Relaxed structures from a DFT study of one impact of a neutral 5 eV Cl atom on initially bare Si(100), with buckled dimers (p(2×2)), after adding 13.5 F per nm²; incident along the normal, aimed at a point 0.1 Å from the highest Si atom, on a line that passes 1.30 Å from F 0.8 Å above the top and 1.50 Å from F 0.6 Å above the top

They can include metastable forms, forms that only their symmetry keeps from distorting, and reference structures, such as a clean host or a free molecule. Many lattices were held, and may come from another functional. Learned potentials proposed many of the starting structures, and made any amorphous part.

A slab after an impact (1 Cl, 32 F, 32 H and 112 Si atoms, net moment 1 μB), relaxed in r2SCAN with the first 64 atoms held:
177
Lattice="10.8715 10.8715 0 -10.8715 10.8715 0 0 0 24.9" pbc="T T F"
H -1.903 3.509 2
H 3.515 3.532 2.007
H -0.791 4.621 2
H 4.622 4.638 2.007
H -4.622 6.233 2.007
H 0.791 6.251 2
H -3.515 7.339 2.007
H 1.903 7.362 2
H -7.338 8.945 2
H 3.533 8.945 2
H -1.92 8.968 2.007
H 8.951 8.968 2.007
H -6.227 10.056 2
H -0.814 10.074 2.007
H 4.644 10.056 2
H 10.057 10.074 2.007
H -10.057 11.669 2.007
H -4.644 11.687 2
H 0.814 11.669 2.007
H 6.227 11.687 2
H -8.951 12.775 2.007
H -3.533 12.798 2
H 1.92 12.775 2.007
H 7.338 12.798 2
H -1.903 14.381 2
H 3.515 14.404 2.007
H -0.791 15.492 2
H 4.621 15.51 2.007
H -4.622 17.105 2.007
H 0.791 17.123 2
H -3.515 18.211 2.007
H 1.903 18.234 2
Si 0 0 2.928
Si -2.718 2.718 2.928
Si 2.718 2.718 2.928
Si -5.436 5.436 2.928
Si 0 5.436 2.928
Si 5.436 5.436 2.928
Si -8.154 8.154 2.928
Si -2.718 8.154 2.928
Si 2.718 8.154 2.928
Si 8.154 8.154 2.928
Si -5.436 10.872 2.928
Si 0 10.872 2.928
Si 5.436 10.872 2.928
Si -2.718 13.589 2.928
Si 2.718 13.589 2.928
Si 0 16.307 2.928
Si -1.359 1.359 4.287
Si -4.077 4.077 4.287
Si 1.359 4.077 4.287
Si -6.795 6.795 4.287
Si -1.359 6.795 4.287
Si 4.077 6.795 4.287
Si -9.513 9.513 4.287
Si -4.077 9.513 4.287
Si 1.359 9.513 4.287
Si 6.795 9.513 4.287
Si -6.795 12.231 4.287
Si -1.359 12.231 4.287
Si 4.077 12.231 4.287
Si -4.077 14.948 4.287
Si 1.359 14.948 4.287
Si -1.359 17.666 4.287
Si -0.006 2.731 5.642
Si 2.716 5.438 5.63
Si 5.438 8.148 5.644
Si -0.005 8.159 5.573
Si -2.723 10.874 5.635
Si 8.156 10.869 5.627
Si -5.418 13.576 5.589
Si -0.017 13.604 5.64
Si 5.451 13.571 5.575
Si 2.715 16.316 5.627
Si 0.008 19.022 5.557
Si -2.722 5.443 5.699
Si -5.461 8.163 5.662
Si -8.146 10.872 5.699
Si 2.725 10.867 5.697
Si -2.719 16.301 5.703
Si 1.329 6.835 6.926
Si -1.347 9.481 6.929
Si -6.748 14.936 6.917
Si 4.111 14.918 6.894
Si 1.321 17.704 6.928
Si -1.313 20.356 6.896
Si 1.346 1.404 7.023
Si -4.115 6.825 7.049
Si 6.772 6.817 7.049
Si -4.095 12.239 6.974
Si 6.784 12.245 6.951
Si 1.314 12.255 7.011
Si -1.322 4.072 7.06
Si -6.797 9.482 7.101
Si 4.125 9.481 7.061
Si -1.342 14.919 7.082
Si 2.715 8.078 8.344
Si -0.037 10.83 8.315
Si 10.849 10.847 8.291
Si -8.09 13.636 8.312
Si 2.756 13.614 8.276
Si 5.405 16.237 8.329
Si -2.638 19.048 8.3
Si 0.063 5.491 8.368
Si -2.697 8.197 8.354
Si -5.362 10.86 8.401
Si 5.53 10.864 8.386
Si -2.715 13.496 8.408
Si 8.155 13.538 8.352
Si -5.459 16.257 8.363
Si 0.069 16.338 8.352
Si 2.619 18.976 8.406
Si 1.912 4.581 9.545
Si 9.096 11.753 9.55
Si 1.895 15.405 9.533
Si 3.581 17.116 9.537
Si 3.613 6.295 9.616
Si 1.351 9.478 9.646
Si 7.407 9.993 9.551
Si -1.804 11.674 9.632
Si 4.086 12.222 9.607
Si -1.352 6.832 9.728
Si -3.552 9.983 9.655
Si -6.785 12.213 9.663
Si -4.084 14.88 9.717
Si 6.811 14.899 9.69
Si -1.309 17.683 9.712
Si 1.2 20.363 9.762
Si 2.486 11.098 10.849
F 1.377 1.588 10.875
Si -3.004 5.694 10.93
Si -0.323 8.538 10.926
Si -8.494 11.181 10.865
Si -2.944 16.524 10.899
Si 5.312 13.642 10.951
Si -5.624 13.701 11.021
F -4.234 6.736 11.066
F 1.372 12.243 11.074
F -4.075 17.665 11.077
Si -0.535 19.417 11.101
F -0.502 3.549 11.292
F -6.266 8.633 11.268
F -0.434 14.223 11.274
F 4.796 8.595 11.462
Si 0.902 4.256 11.591
Si -6.968 7.236 11.592
Si 0.902 15.035 11.587
Si 4.023 7.229 11.732
Si 8.257 9.669 11.7
F 4.336 14.681 11.685
F -6.634 14.777 11.662
Si 9.183 11.767 11.939
Si -3.344 9.852 12.046
Si -1.774 11.609 12.012
F 0.521 5.716 12.091
F 5.979 12.746 12.085
F 0.41 16.456 12.087
F 2.451 18.498 12.091
F 2.981 10.636 12.283
F -5.005 12.927 12.264
F -2.585 5.292 12.408
F 2.658 7.647 12.424
F -8.162 10.855 12.384
F -2.509 16.091 12.364
F -2.724 8.426 12.464
F 0.009 8.384 12.473
F 8.477 12.999 12.647
F -0.036 19.05 12.581
F -0.273 0.796 12.668
F -2.352 12.95 12.65
F 1.603 3.545 12.81
F 4.778 6.385 12.829
F -6.266 6.54 12.819
F -0.432 11.3 12.822
F 1.647 14.382 12.811
F 7.649 8.754 12.863
Cl -4.861 10.129 13.376
